| crystal | symmetry | theory | result |
|---|---|---|---|
| HoP3O9 | Cc | r2SCAN shifted to the HSE06 gap | n(0) 1.55; ε_∞ 2.41; refractive index at 589 nm 1.56; Δn(λ → ∞) 0.014; birefringence at a wavelength of 589 nm 0.015; Abbe no. 78 |
| Cs2P2Se6 | Immm | r2SCAN+rVV10 shifted to the HSE06 gap | n(0) 2.29; ε_∞ 5.26; refractive index at 589 nm 2.64; Δn(λ → ∞) 0.240; birefringence at a wavelength of 589 nm 0.452; optical absorption edge at 1 μm⁻¹ (direct transitions only) 2.06 eV |
| Gd5As2O10F | P1 | r2SCAN shifted to the HSE06 gap | n(0) 1.95; ε_∞ 3.81; refractive index at 589 nm 1.99; Δn(λ → ∞) 0.063; birefringence at a wavelength of 589 nm 0.070; Abbe no. 36 |
| Ba2MgBiSb | Cmc21 | r2SCAN shifted to the HSE06 gap with spin–orbit coupling | n(0) 3.15; ε_∞ 9.94; refractive index at 589 nm 3.94; Δn(λ → ∞) 0.063; birefringence at a wavelength of 589 nm 0.030; optical absorption edge at 1 μm⁻¹ (direct transitions only) 1.09 eV |
| LiAg2VS4 | I-42m | r2SCAN shifted to the HSE06 gap | n(0) 2.88; ε_∞ 8.31; refractive index at 589 nm 3.87; Δn(λ → ∞) 0.239; birefringence at a wavelength of 589 nm 0.722; optical absorption edge at 1 μm⁻¹ (direct transitions only) 1.58 eV |
| Au2InAsSe4 | P1 | r2SCAN+rVV10 shifted to the HSE06 gap | n(0) 3.35; ε_∞ 11.2; refractive index at 589 nm 4.38; Δn(λ → ∞) 0.506; birefringence at a wavelength of 589 nm 0.957; optical absorption edge at 1 μm⁻¹ (direct transitions only) 1.54 eV |
| C7H7FN2S | P21/c | r2SCAN+rVV10 shifted to the HSE06 gap | n(0) 1.82; ε_∞ 3.30; refractive index at 589 nm 1.87; Δn(λ → ∞) 0.385; birefringence at a wavelength of 589 nm 0.442; Abbe no. 20 |
| Ga4SnS7 | Pmn21 | r2SCAN shifted to the HSE06 gap | n(0) 2.37; ε_∞ 5.60; refractive index at 589 nm 2.49; Δn(λ → ∞) 0.035; birefringence at a wavelength of 589 nm 0.051; Abbe no. 15 |
| CsKSiSe2S | C2/m | r2SCAN+rVV10 shifted to the HSE06 gap | n(0) 1.98; ε_∞ 3.92; refractive index at 589 nm 2.05; Δn(λ → ∞) 0.140; birefringence at a wavelength of 589 nm 0.172; Abbe no. 20 |
| Na2MgZnF6 | P21/c | r2SCAN shifted to the HSE06 gap | n(0) 1.39; ε_∞ 1.94; refractive index at 589 nm 1.40; Δn(λ → ∞) 0.001; birefringence at a wavelength of 589 nm 0.001; Abbe no. 110 |
| Li3AuO2 | P42/mnm | r2SCAN shifted to the HSE06 gap | n(0) 2.04; ε_∞ 4.14; refractive index at 589 nm 2.11; Δn(λ → ∞) 0.056; birefringence at a wavelength of 589 nm 0.054; Abbe no. 18 |
| RbTlZnBr4 | P21/m | r2SCAN shifted to the HSE06 gap with spin–orbit coupling | n(0) 1.90; ε_∞ 3.60; refractive index at 589 nm 1.95; Δn(λ → ∞) 0.047; birefringence at a wavelength of 589 nm 0.054; Abbe no. 23 |
| LuSCl | Pmmn | r2SCAN+rVV10 shifted to the HSE06 gap | n(0) 2.11; ε_∞ 4.46; refractive index at 589 nm 2.18; Δn(λ → ∞) 0.170; birefringence at a wavelength of 589 nm 0.211; Abbe no. 21 |
| Sr2InSbO6 | C2/m | r2SCAN shifted to the HSE06 gap | n(0) 1.92; ε_∞ 3.67; refractive index at 589 nm 1.95; Δn(λ → ∞) 0.021; birefringence at a wavelength of 589 nm 0.022; Abbe no. 33 |
| Li3Tl2RhO6 | C2/m | r2SCAN shifted to the HSE06 gap | n(0) 2.49; ε_∞ 6.19; refractive index at 589 nm 2.89; Δn(λ → ∞) 0.528; birefringence at a wavelength of 589 nm 0.950; optical absorption edge at 1 μm⁻¹ (direct transitions only) 2.16 eV |
| Rb3Nd2DySe6 | C2/m | r2SCAN+rVV10 shifted to the HSE06 gap | n(0) 2.27; ε_∞ 5.17; refractive index at 589 nm 2.43; Δn(λ → ∞) 0.120; birefringence at a wavelength of 589 nm 0.168; Abbe no. 10 |
| tetragonal spinel Mn2TiO4 | - | r2SCAN+U shifted to the HSE06 gap | n(0) 2.15; ε_∞ 4.61; refractive index at 589 nm 2.25; Δn(λ → ∞) 0.018; birefringence at a wavelength of 589 nm 0.024; Abbe no. 13 |
| AgCuZnSiTe4 | I-4 | r2SCAN+rVV10 shifted to the HSE06 gap | n(0) 3.11; ε_∞ 9.68; refractive index at 589 nm 3.36; Δn(λ → ∞) 0.092; birefringence at a wavelength of 589 nm 0.611; optical absorption edge at 1 μm⁻¹ (direct transitions only) 1.04 eV |
| CaSnSiS4 | P21/m | r2SCAN+rVV10 shifted to the HSE06 gap | n(0) 2.55; ε_∞ 6.50; refractive index at 589 nm 2.73; Δn(λ → ∞) 0.149; birefringence at a wavelength of 589 nm 0.220; optical absorption edge at 1 μm⁻¹ (direct transitions only) 3.18 eV |
| Pb3ZrTi2O9 | Pmm2 | r2SCAN shifted to the HSE06 gap | n(0) 2.33; ε_∞ 5.43; refractive index at 589 nm 2.41; Δn(λ → ∞) 0.013; birefringence at a wavelength of 589 nm 0.014; Abbe no. 23 |
| K3Tl4InBr8 | R-3m | r2SCAN+rVV10 shifted to the HSE06 gap | n(0) 2.01; ε_∞ 4.04; refractive index at 589 nm 2.12; Δn(λ → ∞) 0.007; birefringence at a wavelength of 589 nm 0.007; optical absorption edge at 1 μm⁻¹ (direct transitions only) 2.70 eV |
| AgGa5Se8 | P-42m | r2SCAN+rVV10 shifted to the HSE06 gap | n(0) 2.65; ε_∞ 7.02; refractive index at 589 nm 2.92; Δn(λ → ∞) 0.035; birefringence at a wavelength of 589 nm 0.094; optical absorption edge at 1 μm⁻¹ (direct transitions only) 1.78 eV |
| Nd2W3O12 | C2/c | r2SCAN shifted to the HSE06 gap | n(0) 1.99; ε_∞ 3.97; refractive index at 589 nm 2.03; Δn(λ → ∞) 0.057; birefringence at a wavelength of 589 nm 0.062; Abbe no. 35 |
| AgH2F3 | C2/c | r2SCAN shifted to the HSE06 gap | n(0) 1.53; ε_∞ 2.34; refractive index at 589 nm 1.54; Δn(λ → ∞) 0.033; birefringence at a wavelength of 589 nm 0.033; Abbe no. 67 |